First-principles data

Ga3Al3B2P8 [R3m] by r2SCAN meta-GGA → ΔHf -0.4 eV atom⁻¹